First-principles data

Calculations on a zirconium-for-molybdenum substitution (site 1 of 3) in rhombohedral WMo5N6 (R32) (substituted fraction x = 1/20) with PBEsol yield a density of states within about 0.4 eV of the Fermi level of 0.525 states/eV per atom.
Calculations on a neutral vacancy on the germanium sublattice in rhombohedral Nb2Mn3Ge (R-3m) (24-atom host supercell, chemical potentials taken from the elemental phases) with PET-OMat-S (machine-learned potential) yield a formation energy of 3.51 eV.
With r²SCAN+SOC, we obtain for the (010) surface of Pt6Cu5Al (Cmmm) (5.9 Å film) a work function of 5.12 eV.
With rVV10, we obtain for a germanium-for-sulfur substitution (site 3 of 3) in monoclinic Ta2PdS6 (C2/m) (substituted fraction x = 1/18) a density of states within about 0.4 eV of the Fermi level of 0.247 states/eV per atom.
Calculations on Hf3ZrSe12 (Cm) with LDA yield a theoretical band gap of 0.29 eV.
With LDA, we obtain for Pb substituting for Ga in Ga4As3Sb (I-42m) (1 in 20) (remark: doubtful: it includes the strain energy of another functional's geometry) a substitution energy of 1.59 eV.
With PET-MAD-S 1.6 (machine-learned potential), we obtain for rhombohedral SrAgIn2 (R-3m) a volume of 28.2 Å³ per atom.
With PET-OMAD-S (machine-learned potential), we obtain for tetragonal Ti2Pt9In (P4/mmm) a volume of 15.2 Å³ per atom.
Calculations on a neutral vacancy on the indium sublattice (site 1 of 2) in monoclinic CdIn2S2Se2 (C2) (calculated in a cell of 35 atoms) with r²SCAN+D3(BJ) yield a net spin moment of the cell of 1 μB and a largest spin moment on one atom of 0.179 μB.
Calculations on a selenium-for-tellurium substitution (site 1 of 6) in monoclinic In3SbTe6 (P2_1/m) (substituted fraction x = 1/24) with r²SCAN+D3(BJ) yield a substitution energy of -0.41 eV.
With r2SCAN, we obtain for Cr substituting for Cu in B2 PdCu (Pm-3m) (1 in 16) a spin polarisation near the Fermi level of 13.88 %, a net spin moment of the cell of 3.112 μB and a largest spin moment on one atom of 3.142 μB.
Calculations on an atomically thin sheet of monoclinic Ga4SeS3 (C2/m) (2 ML) with r²SCAN+D3(BJ) yield a hole mass (harmonic mean over directions) of 4.333 m_e.